First-principles data

Hf3Nb3CoSb2 in P-62m was studied in GGA-PBEsol, where its B0 equals 159 GPa.

A neutral Mo-on-Nb antisite (site 1 of 2) in Co12MoNb2Ta in No. 107 (32-atom cell, chemical potentials of the pure elements) was studied in DFT-LDA (remark: doubtful: it includes the strain energy of another functional's geometry), where its E_form equals 0.66 eV.